First-principles data

Crystal	Space group	Case	Theory	Remark	Result	lab value
praseodymium oxychloride	#129	-1.5% biaxial strain in the (001) plane	DFT (PBE)	-	density of states within about 0.2 eV of the Fermi energy 3.740 states/eV per atom; spin polarisation near the Fermi level 100 %; maximum site-projected spin moment 1.947 Bohr magnetons	-
MnS	P63/mmc	on the lattice of MnSe	DFT (PBEsol)	-	density of states within about 0.2 eV of the Fermi energy 0.610 states/eV per atom; mean Fermi speed 4.020 10⁵ m/s; spin polarisation near the Fermi level 26.25 %; maximum site-projected spin moment 3.792 Bohr magnetons	unstrained MnS (α, Fm-3m): ordered moment = 5 μB (for Mn, 4.2 K)
HfAuGa	#187	+4.5% biaxial strain in the (0001) plane	DFT (PBEsol)	-	density of states within about 0.2 eV of the Fermi energy 0.471 states/eV per atom	-
ZrNbCN	P4/mmm	-1% uniaxial strain along [001]	WC	-	density of states within about 0.2 eV of the Fermi energy 0.358 states/eV per atom; mean Fermi speed 7.871 10⁵ m/s; strain energy per atom 2.583 meV per atom; uniaxial tensile stress (negative in compression) -6.949 GPa	-
Cd2PCl	R-3m	-	PW91	-	density of states within about 0.2 eV of the Fermi energy 0.180 states/eV per atom; mean Fermi speed 4.889 10⁵ m/s	-
C₅Si₃	#156	at 2 GPa	DFT (PBEsol)	-	density of states within about 0.2 eV of the Fermi energy 0.182 states/eV per atom	-
Bi₂RuFeO₆	#146	+1.2% uniaxial strain along [0001]	DFT (PBEsol)	-	density of states within about 0.2 eV of the Fermi energy 0.681 states/eV per atom; spin polarisation near the Fermi level 23.28 %; maximum site-projected spin moment 3.606 Bohr magnetons; strain energy per atom 0.183 meV per atom; uniaxial tensile stress (negative in compression) 0.685 GPa	-
PtAu	#166	-1.6% biaxial strain in the (0001) plane	optB88-vdW	-	density of states within about 0.2 eV of the Fermi energy 0.515 states/eV per atom; mean Fermi speed 7.059 10⁵ m/s	-
TiSeTe	#164	on the lattice of MoSeTe	PBE+D3(BJ)	-	density of states within about 0.2 eV of the Fermi energy 0.857 states/eV per atom	-
WNb3	P4/mmm	+1.6% biaxial strain in the (100) plane, other dimensions held	DFT (PBEsol)	-	density of states within about 0.2 eV of the Fermi energy 1.128 states/eV per atom; strain energy per atom 11.76 meV per atom; mean in-plane stress σ∥ (positive = tensile) 6.645 GPa	-
SnSTe	#187	on the lattice of ReSTe	optB86b-vdW	-	density of states within about 0.2 eV of the Fermi energy 0.433 states/eV per atom	-
face-centered cubic aluminum	-	-	AM05	-	density of states within about 0.2 eV of the Fermi energy 0.378 states/eV per atom; mean Fermi speed 14.78 10⁵ m/s	-
SbO	#221	-	r2SCAN meta-GGA	-	density of states within about 0.2 eV of the Fermi energy 0.215 states/eV per atom	-
TaW	#67	+1% biaxial strain in the (100) plane	optB88-vdW	-	density of states within about 0.2 eV of the Fermi energy 0.726 states/eV per atom; mean Fermi speed 5.815 10⁵ m/s	-
ordered Cd₀.₅Zn₀.₅O	#166	-	DFT (PBEsol)	doubtful	density of states within about 0.2 eV of the Fermi energy 0.021 states/eV per atom	-
NbSi₄CGe₄	#160	-	rev-vdW-DF2	-	density of states within about 0.2 eV of the Fermi energy 0.385 states/eV per atom	-